Within DFT-r2SCAN, Cu2AsO4 (I41/amd) is found to have an electronic density of states near the Fermi level (within about 0.4 eV) of 0.296 states/eV per atom, a spin polarisation in the vicinity of the Fermi level of -99.00 % and a largest atomic spin magnetic moment of 0.391 μ_B.

Within DFT-r2SCAN, a silicon-for-antimony substitution in A15 V3Sb (1 out of 8) is found to have an electronic density of states near the Fermi level (within about 0.4 eV) of 0.814 states/eV per atom.

A carbon-for-oxygen substitution in α-SnO (P4/nmm) (1 out of 16) was studied in rVV10 (remark: doubtful: the average over energy may be far from the value at the Fermi level itself, and can even change the other way), where its electronic density of states near the Fermi level (within about 0.4 eV) equals 0.133 states/eV per atom.

A neutral vacancy on the germanium sublattice (site 3 of 6) in ordered Sn0.25Ge0.75 (R3m) (32-atom supercell) was studied in DFT-r2SCAN, where its electronic density of states near the Fermi level (within about 0.4 eV) equals 0.133 states/eV per atom.

A neutral boron interstitial in Sr2Zn4AlGe3 (P-4m2) (30-atom supercell) was studied in DFT-r2SCAN, where its electronic density of states near the Fermi level (within about 0.4 eV) equals 0.213 states/eV per atom.

La3Se2S (P-3m1) was studied in OFR2, where its electronic density of states near the Fermi level (within about 0.4 eV) equals 0.620 states/eV per atom.

A zinc-for-copper substitution (site 1 of 2) in Cu3BiSe4 (Pmn21) (1 out of 12) was studied in SOGGA, where its electronic density of states near the Fermi level (within about 0.4 eV) equals 0.602 states/eV per atom.

Within r2SCAN+rVV10, an indium-for-silicon substitution in HfWSi (Pnma) (1 out of 8) is found to have an electronic density of states near the Fermi level (within about 0.4 eV) of 0.338 states/eV per atom.

Within DFT (LDA), a neutral vacancy on the iron sublattice in Sr3Fe2O4Cl2 (I4/mmm) (33-atom supercell) is found to have an electronic density of states near the Fermi level (within about 0.4 eV) of 0.387 states/eV per atom, a spin polarisation in the vicinity of the Fermi level of -75.86 %, a total spin moment per cell of 15.97 μ_B and a largest atomic spin magnetic moment of 3.132 μ_B.

A neutral Mg-on-Ga antisite (site 1 of 2) in MgZrGa6 (P4/mmm) (32-atom cell) was studied in DFT (LDA), where its electronic density of states near the Fermi level (within about 0.4 eV) equals 0.382 states/eV per atom.

Within HSE03+SOC, ordered Ta1.5Nb1.5B4 (P-1) is found to have an electronic density of states near the Fermi level (within about 0.4 eV) of 0.254 states/eV per atom.

A nitrogen-for-carbon substitution in Hf2TlC (P63/mmc) (1 out of 8) was studied in vdW-DF-C09, where its electronic density of states near the Fermi level (within about 0.4 eV) equals 0.268 states/eV per atom.

Within DFT-r2SCAN, Ta6SnPb (F4132) is found to have an electronic density of states near the Fermi level (within about 0.4 eV) of 0.901 states/eV per atom.

Within HSE12, Co substituting for W in WAs2 (C2/m) (1 in 12) is found to have an electronic density of states near the Fermi level (within about 0.4 eV) of 0.253 states/eV per atom.

Within rev-vdW-DF2, an aluminum-for-indium substitution in BaCu2InS4 (I-42m) (1 out of 4) is found to have an electronic density of states near the Fermi level (within about 0.4 eV) of 0.368 states/eV per atom.

Within DFT-r2SCAN, a palladium-for-gold substitution in AuAg2 (Immm) (1 out of 9) (remark: doubtful) is found to have an electronic density of states near the Fermi level (within about 0.4 eV) of 0.241 states/eV per atom.

A nitrogen-for-carbon substitution in Pb2CGe (R3m) (14.3% N-doped) was studied in DFT-PBEsol, where its electronic density of states near the Fermi level (within about 0.4 eV) equals 0.326 states/eV per atom.

A copper-for-iron substitution in Fe2MnSnN (P4/mmm) (1 out of 12) was studied in DFT-r2SCAN, where its electronic density of states near the Fermi level (within about 0.4 eV) equals 0.618 states/eV per atom, its spin polarisation in the vicinity of the Fermi level equals -52.62 %, its total spin moment per cell equals 45.8 μ_B and its largest atomic spin magnetic moment equals 3.221 μ_B.

Within r2SCAN+rVV10, MoMnFeAl (P4mm) is found to have an electronic density of states near the Fermi level (within about 0.4 eV) of 0.459 states/eV per atom.

Within DFT-HSE06, ZrTaC2 (R-3m) is found to have an electronic density of states near the Fermi level (within about 0.4 eV) of 0.205 states/eV per atom.

A cadmium-for-bismuth substitution in Y4Bi3 (I-43d) (1 out of 12) was studied in optB88-vdW, where its electronic density of states near the Fermi level (within about 0.4 eV) equals 0.919 states/eV per atom.

A silicon-for-carbon substitution (site 2 of 4) in Hf5Ti2C7 (C2/m) (1 out of 21) was studied in SG4, where its electronic density of states near the Fermi level (within about 0.4 eV) equals 0.178 states/eV per atom.

A neutral vacancy on the vanadium sublattice in V2PdCu (P4/mmm) (32-atom supercell) was studied in DFT-PBEsol, where its electronic density of states near the Fermi level (within about 0.4 eV) equals 1.008 states/eV per atom.

A neutral magnesium interstitial in Mg5Zn2In (Fmmm) (32-atom supercell) was studied in TM, where its electronic density of states near the Fermi level (within about 0.4 eV) equals 0.392 states/eV per atom.

Within DFT-r2SCAN, TiCo2Pt (P42/mmc) (remark: doubtful) is found to have an electronic density of states near the Fermi level (within about 0.4 eV) of 0.514 states/eV per atom, a spin polarisation in the vicinity of the Fermi level of -81.09 % and a largest atomic spin magnetic moment of 1.427 μ_B.

Within DFT-HSE06, an indium-for-aluminum substitution (next to 6 Al, 3 Cu and 3 W) in WMoCu2Al8 (P312) (1 out of 24) is found to have an electronic density of states near the Fermi level (within about 0.4 eV) of 0.420 states/eV per atom.

Within DFT-PBEsol, S substituting for B in Ba2Pt6BGe (R-3m) (1 in 4) is found to have an electronic density of states near the Fermi level (within about 0.4 eV) of 0.373 states/eV per atom.

An iridium-for-chromium substitution in TaCr2 (Fd-3m) (1 out of 16) was studied in DFT-r2SCAN, where its electronic density of states near the Fermi level (within about 0.4 eV) equals 1.049 states/eV per atom.

Within DFT-PBEsol, MgGa2 (Fd-3m) is found to have an electronic density of states near the Fermi level (within about 0.4 eV) of 0.450 states/eV per atom.

Within DFT-PBEsol, a neutral Co vacancy in TiNbMoCo (F-43m) (32-atom cell) is found to have an electronic density of states near the Fermi level (within about 0.4 eV) of 0.700 states/eV per atom, a total spin moment per cell of 0.000 μ_B and a largest atomic spin magnetic moment of 0.000 μ_B.

Within r2SCAN+rVV10, TiNi6Al (P4/mmm) is found to have an electronic density of states near the Fermi level (within about 0.4 eV) of 0.720 states/eV per atom.

Within WC, La2CuAl6Si4 (R-3m) is found to have an electronic density of states near the Fermi level (within about 0.4 eV) of 0.295 states/eV per atom.